the monocation [Mg(NH3)(OH)(H2O)4]⁺ in water solution (octahedral, S = 0) was studied in B3LYP-D4/C-PCM with 12 explicit outer waters, where its mean magnesium–ammonia bond length equals 2.182 Å, its average Mg–O(hydroxide) bond length equals 2.031 Å, its average Mg–Ow bond distance equals 2.147 Å, its no. of H-bonds donated to outer H₂O equals 9 and its nHB accepted from outer-shell waters equals 6.